compound	case	theory	remark	stable charge across the gap of Si0.75Ge0.25 [e]
a Si dangling bond (backed by two O and one Si) with Sb in place of the Si near the interface of SiO2 on Si0.75Ge0.25(110) strained to Si	1.4 Å into the amorphous SiO2 from interface 1	HISS	one site in one model; shallow levels aren't counted	0.00